First-principles data

crystal & space group & system & theory & remark & result \\
\hline
c-[CH(O)CH$_{2}$CH$_{2}$CHCHCH$_{2}$CH$_{2}$CH]* + O* → c-[CCH(O)CH$_{2}$CH$_{2}$CHCHCH$_{2}$CH$_{2}$]* + OH* on Ir(111) & - & - & r2SCAN+rVV10//rev-vdW-DF2 & not checked against measurements & reaction energy (each species adsorbed separately) -0.35 eV \\
SiClF on the Ni/Si-terminated NiSi(010) surface (b < a < c setting) & - & - & rev-vdW-DF2 & - & net Bader charge on the adsorbate -0.26 e; work function change on adsorption (one adsorbate per 1.16 nm²) 0.17 eV; highest harmonic wavenumber of the adsorbate 838 cm-1 \\
Cl loss from Si$_{2}$Cl$_{6}$* to give SiCl$_{2}$SiCl$_{3}$* and Cl* on the Si-terminated (112) facet of tetragonal-phase MoSi$_{2}$ already carrying 9.7 O adatoms per nm² & - & surface cell area 1.24 nm² & optB88-vdW//rev-vdW-DF2 & not checked against measurements; the surface itself rearranges; the layer rearranges into a lower form than its reference; the layer has a lower arrangement that the search missed; the search may have missed a lower arrangement of the layer; may include a further rebuilding of the surface & reaction energy (each species adsorbed separately) -1.24 eV \\
the gas-phase dissociative ionization e⁻ + AsH(vinyl) → As(vinyl)⁺ + H + 2 e⁻ & - & - & B2GP-PLYP-D3(BJ)//ωB97X-D3(BJ) & not checked against measurements & thermochemical threshold energy at 0 K 11.01 eV \\
CO on Si$_{0.5}$Ge$_{0.5}$(100) where every dimer has OH on its Si atom and H on its Ge atom, these alternating sides along the row & - & coverage 0.82 × 10¹⁴ cm⁻², molecular state & ωB97M-V//r2SCAN+rVV10 & not checked against measurements; one random arrangement of the alloy; at best metastable, as a reacted form is lower in r2SCAN+rVV10 & adsorption energy (negative if bound) -0.21 eV \\
amorphous In-Ga-Zn oxide (In:Ga:Zn = 2:2:1) & - & O atom (bonded to 2 In and 2 Zn; 3.08 Å from the defect) at interstitial H (charge -1; as a hydroxyl; nearest metals Zn at 2.5 Å, In at 2.7 Å, In at 2.8 Å, Ga at 2.9 Å and Zn at 2.9 Å) & DFT-r2SCAN & such values missed their lab check; a learned potential made the glass; it may ionize in a larger cell; metals trap two of the electrons, and in HSE06 such forms are almost never as stable as charge +1; includes a lasting rearrangement of the glass; the sign means little, as η is near 1 & quadrupole coupling C_Q of ¹⁷O -2.55 MHz; field-gradient asymmetry η 1 \\
the gas-phase dissociation NiCl2(NHMe2)⁺ (in loosely held pieces) → NiCl2⁺ + HNMe2 & - & - & ωB97M-V//ωB97X-D3(BJ) & not checked against measurements; a ground state's spin is unsure; spin-contaminated & dissociation energy at 0 K 3.46 eV \\
hydrogen-covered In$_{0.25}$Ga$_{0.75}$N(0001) & - & reaction Mg(C5H5)2(g) + H* → MgC5H5* + C5H6(g) (exchange with a surface group; the molecule's C atom bonds to the surface group's H atom, and the rest of the molecule stays on the surface) at a surface Ga atom, H coverage of 3/4 monolayer, surface supercell of 1.11 nm² & rev-vdW-DF2//r2SCAN+rVV10 & not checked against measurements; one random arrangement of the alloy & activation barrier (from an intermediate) 1.08 eV; transition-state energy (relative to the separated reactants) 0.11 eV; reverse barrier (from an intermediate) 0.44 eV; overall barrier (largest rise from any state to a later one, desorption included) 1.43 eV \\
reaction Ti(Cp)* + H* → Ti* + CpH* on N/Ti-terminated TiN(100) & - & - & RPBE//rev-vdW-DF2 & this method puts whole depositions too far uphill & reaction energy (each species adsorbed separately) 2.54 eV \\
reaction CH3C(CH2)C(CH2)(CH3)O* → dmbd* + O* on Ru(10-11) & - & dmbd: 2,3-dimethylbutadiene & harmonic transition-state theory on r2SCAN+rVV10//rev-vdW-DF2 & the same calculation in rev-vdW-DF2 missed its lab check on barriers & log10 of the forward rate constant in s⁻¹ (200 °C) 8.9; log10 of the forward rate constant in s⁻¹ (300 °C) 9.7; log10 of the forward rate constant in s⁻¹ (400 °C) 10.2; log10 of the backward rate constant in s⁻¹ (300 °C, per site at unit coverages) -1.4 \\
Ga-doped 4H-SiC (P6₃mc, 1.0×10²¹ cm⁻³, 2.08% of Si sites substituted) & - & r2SCAN cell dimensions of the dopant-free crystal, periodic neutral dopants, h site 4-fold coordinated by C, local point group 3m, spin-orbit effects excluded & DFT-r2SCAN & not checked against measurements; another form is close in energy, and other methods may prefer it & shift of the valence band edge on doping (aligned at the host's cores) 0.090 eV; spectral weight kept by the valence band edge 91 %; share of the valence band edge on Ga 2.9 %; shift of the conduction band edge on doping (aligned at the host's cores) 0.080 eV; spectral weight kept by the conduction band edge 99 %; share of the conduction band edge on Ga 0.7 % \\
amorphous InGaZnO4 & - & In atom (bonded to 5 O; to 6 O without the defect; 2.37 Å from the defect) at an O vacancy (charge 0; the missing O was bonded to 1 In and 3 Ga; nearest metals Ga at 1.8 Å, Ga at 2.3 Å, Ga at 2.3 Å, In at 2.4 Å and Ga at 3.6 Å) & HSE06 on r2SCAN geometries & such values missed their lab check, which had only other elements; a learned potential made the glass; it may ionize in a larger cell; the sign means little, as η is near 1 & quadrupole coupling C_Q of ¹¹⁵In -165 MHz \\
α-cristobalite SiO2(101) with 4.9 single silanols per nm² & - & C atom (in a molecule with no bond to the surface; bonded to 2 H and 2 C; C-C 1.52 to 1.53 Å) of intact adsorbed BuPO3H2, coverage 0.61 per nm² & PBEsol ΔSCF on r2SCAN+rVV10 geometries & not checked against measurements & core-level C 1s binding-energy shift (relative to C bonded to 2 H and 2 C in gaseous BuPO3H2, 1.52 and 1.52 Å from its heavy neighbours) -0.41 eV \\
monoclinic HfO2 & P21/c & Ti on Hf's site next to interstitial H, charge 0, spin 1/2, about C1 symmetry, nucleus: Hf with 7 O at 2.06 to 2.25 Å, 3.32 Å from the atom with the most spin & DFT-HSE06 & hardly checked against measurements for such a metal; the isotropic part lacks core polarization & isotropic ¹⁷⁷Hf hyperfine coupling a 9.30 MHz; axial ¹⁷⁷Hf hyperfine coupling b (A∥ = a + 2b) -0.23 MHz \\
gas-phase reaction MoCl5 + Si(OOH)(OSiH3)3 → Mo(OOSi(OSiH3)3)Cl4 + HCl & - & second reactant: a molecular model of a hydroperoxide; surface modeled: silica & ωB97M-V//ωB97X-D3(BJ) & not checked against measurements; the new group bends back onto the metal, which a surface may not allow & reaction enthalpy at 298 K -39.2 kJ/mol; Gibbs energy of reaction at 100 °C and 1 bar -13.3 kJ/mol; Gibbs energy of reaction at 200 °C and 1 bar -6.3 kJ/mol; Gibbs energy of reaction at 300 °C and 1 bar 0.6 kJ/mol; Gibbs energy of reaction at 400 °C and 1 bar 7.3 kJ/mol \\
antipolar Pbca phase of Hf$_{0.5}$Zr$_{0.5}$O$_{2}$ with Gd substituted on 6.25% of the cation sites and 1.56% of the O sites vacant for charge compensation & - & polar-phase (111) in-plane lattice, ε$_{∥}$ = -1%, this phase in its lowest-energy epitaxial orientation, single quasirandom Hf$_{15}$Zr$_{15}$Gd$_{2}$O$_{63}$ supercell & HSE06 on r2SCAN+rVV10 geometries & not checked against measurements; 4f levels left out & theoretical band gap (counting any defect levels) 4.97 eV \\
pristine W(110) & - & reaction Mo(CO)6 → Mo(CO)5* + CO* at a full inhibitor layer of octylphosphonic acid (bound by OctPO3H2 → PC8H18O3* + ½ H2; 5.4 per nm²), less one molecule per cell,, 1.48 nm² supercell, gas pressure 10 Pa & transition-state theory on rev-vdW-DF2//r2SCAN+rVV10 & not checked against measurements; from a constrained structure, not a true saddle; the inhibitors move aside, over an unknown barrier; the reference layer relaxed to a lower form; the top may be a constrained point on the way into the layer; with estimated vibrations & Arrhenius activation energy of the reaction from the adsorbed state (250 °C) 4.25 eV; log10 of the rate constant of the reaction from the adsorbed state in s⁻¹ (250 °C) -28.9; log10 of the reaction probability per collision (250 °C) -42.4 \\
the gas-phase dissociation Ge(CH2tBu)Cl3⁺ → Ge(CH2tBu)Cl2 + Cl⁺ & - & - & ωB97M-V//ωB97X-D3(BJ) & not checked against measurements; the ion is at best metastable & dissociation energy at 0 K 7.09 eV \\
the gas-phase ion-pair formation e⁻ + SiCl2I → SiClI⁺ + Cl⁻ + e⁻ & - & - & PBE0-D3(BJ)//ωB97X-D3(BJ) & not checked against measurements & thermochemical threshold energy at 0 K 8.49 eV \\
a single Ru adatom on Cu(100) with Mo in a quarter of its top layer & - & - & RPBE & not checked against measurements; the program warned about an electronic state; the added element's arrangement is assumed & hopping diffusion barrier in the easiest direction 1.158 eV \\
CoCl2(10-14) with one added CoCl2 unit & - & reaction Co* + TMEDA(g) → Co(TMEDA)* (TMEDA = tetramethylethylenediamine) at the added Co atom (originally bonded to 4 Cl), 1.49 nm² cell & rev-vdW-DF2//r2SCAN+rVV10 & not checked against measurements & reaction energy of the ligand's uptake -2.35 eV \\
reaction Mo(EtCp)* + O* → Mo* + cyclo[C(CH2CH3)(O)CHCHCHCH]* on Mo(110) & - & - & harmonic transition-state theory on RPBE//rev-vdW-DF2 & a lower path, on which other bonds change too, may exist & log10 of the forward rate constant in s⁻¹ (200 °C, per site at unit coverages) -14.2; log10 of the forward rate constant in s⁻¹ (300 °C, per site at unit coverages) -9.3; log10 of the forward rate constant in s⁻¹ (400 °C, per site at unit coverages) -5.9; log10 of the backward rate constant in s⁻¹ (300 °C, per site at unit coverages) 2.6 \\
surface decomposition of CH$_{3}$NC(CH$_{2}$)N* to CH$_{2}$NC(CH$_{2}$)N* + H* on the Si termination of NiSi$_{2}$(111) & - & - & rev-vdW-DF2 & this method missed its lab check & activation barrier from the adsorbed reactant 1.25 eV \\
gas-phase reaction SnH3(NMe2) → SnH2(NMe2) + H & - & - & a collision-limit estimate on PBE0-D3(BJ) & not checked against measurements & log10 of an upper bound on the high-pressure rate constant in s⁻¹ (200 °C) -14.2; log10 of an upper bound on the high-pressure rate constant in s⁻¹ (300 °C) -8.8; log10 of an upper bound on the high-pressure rate constant in s⁻¹ (400 °C) -5.0 \\
OH⁻ formation from Si(O)H(OH) by gas-phase DEA with loss of neutral Si(O)H & - & - & B2GP-PLYP-D3(BJ)//ωB97X-D3(BJ) & not checked against measurements & thermochemical threshold energy at 0 K 3.64 eV \\
gas-phase ligand exchange Cu(acac)2 + BH3 → CuH(acac) + BH2OC(CH3)(CHC(CH3)(O)) & - & acac: acetylacetonate & ωB97X-D3(BJ) & - & reaction entropy at 298 K and 1 bar 32.5 J/(mol K); zero-point contribution to the reaction enthalpy 11.2 kJ/mol \\
stack of monoclinic ZrO2(010) between TiN(001) electrodes & - & interface-2 & LAK & one small model of the interface; the same calculation in HSE06 failed its lab check & electron barrier from the Fermi level to the oxide's CBM 0.38 eV \\
the reactant complex of the gas-phase protolysis TiCl4 + N2H4 → Ti(NH2NH)Cl3 + HCl & - & singlet & PW6B95-D3(BJ)//ωB97X-D3(BJ) & not checked against measurements & enthalpy at 298 K relative to the separated reactants -76.5 kJ/mol \\
Hf$_{0.5}$Zr$_{0.5}$O$_{2}$ (polar orthorhombic Pca2₁) doped with Ba on 6.25% of the cation sublattice and charge-balanced by vacancies on 3.12% of O sites & - & single-domain (001) epitaxial film at +2% in-plane biaxial strain, single Hf$_{15}$Zr$_{15}$Ba$_{2}$O$_{62}$ SQS, 1 ∥ long axis, 3 ∥ polarization defined relative to the fluorite phase & r2SCAN+rVV10 & not checked against measurements & elastic constant C44 79 GPa; elastic constant C55 60 GPa; elastic constant C66 80 GPa \\
Si & - & hydrogen in an interstitial position next to a vacancy, total magnetic moment 1 μB for q = 0 and 2 μB for q = -1 & DFT-r2SCAN & the spin is unsure; the carrier changes its orbital on the way; from an extrapolated curve; such barriers missed their lab check, and real ones can be far lower & classical capture barrier from the configuration-coordinate curves (electron capture at charge 0) 0.00 eV; classical capture barrier from the configuration-coordinate curves (hole capture at charge -1) 0.31 eV \\
neon–nickel neutral-atom pair in isolation & - & energies in the center-of-mass system, collision at zero impact parameter, lowest state found & scalar-relativistic PBE0 & not checked against measurements & distance of closest approach (at 1 eV) 1.801 Å; distance of closest approach (at 3 eV) 1.529 Å; distance of closest approach (at 10 eV) 1.274 Å; distance of closest approach (at 30 eV) 1.059 Å; distance of closest approach (at 100 eV) 0.819 Å; distance of closest approach (at 300 eV) 0.598 Å \\
gas-phase protolysis Ni(CH2CHCH2)Cp + N2H4 → Ni(CH2CHCH2)(NH2NH) + CpH & - & - & PW6B95-D3(BJ)//ωB97X-D3(BJ) & the same calculation in ωB97M-V missed its lab check on activation energies & activation enthalpy at 298 K (from separated reactants, singlet path) 110.0 kJ/mol \\